A surface Ga atom (bonded to 4 O, and to C of the adsorbate; 0.9 Å below the adsorbate-free surface's top heavy atom) beside intact adsorbed MgCp2 on pristine am-InGaZnO4 surface (adsorption density 0.86 nm⁻²) was studied in PBEsol ΔSCF on r2SCAN+rVV10 geometries (remark: its lab check passed, but had no case like this; one small patch, and a learned potential made the glass; partly dissociated, with a bond stretched by over 18%; its calibration, in a metal, may not carry over; at best metastable, as a reacted form is lower), where its core-level Ga 2p3/2 binding energy (from the vacuum level of the adsorbate-free surface, calibrated to one measured line) equals 1122.62 eV.